Calculations on AlIn3Sb4 [P-43m] with DFT (LDA) yield an excess enthalpy over a mechanical mixture of F-43m AlSb and F-43m InSb of 4.782 meV atom⁻¹.